We ran PBEsol on rescaled r²SCAN geometries on Cl trapped at a vacancy of C in HfC (Fm-3m) (Cl next to 6 Hf, including the vacancy's formation, Cl taken from Cl2 gas, removed C referred to the pure element) (remark: not checked against measurements) and found that its solution energy without ZPE correction is 0.31 eV and its ΔE_sol (with r2SCAN ZPE correction) is 0.36 eV.
When an Ir dopant on a Si site (IrSi) in CoSi2 (Fm-3m) is calculated with optB86b-vdW on r²SCAN geometries (remark: not checked against measurements), the Ir impurity formation energy, referenced to bulk Ir and bulk Si is 0.81 eV.
When interstitial Sn in amorphous TiN (relaxation started from the biggest holes in the network, averaged over sites) is calculated with PBEsol on r²SCAN geometries (remark: not checked against measurements; a learned potential made the glass; the glass settled further at some sites; an estimate, as the glass settled further at some sites), the dissolution energy relative to bulk Sn is 1.69 eV.
When an extra Rh atom in amorphous Hf2Si2O5N2 (charge -1, Fermi level at mid-gap, mean over cells' lowest sites) is calculated with r²SCAN+rVV10 on r²SCAN geometries (remark: not checked against measurements; a learned potential made the glass), the dissolution energy relative to bulk Rh is 2.17 eV and the solution energy with a gas-phase Rh atom as reference is -3.61 eV.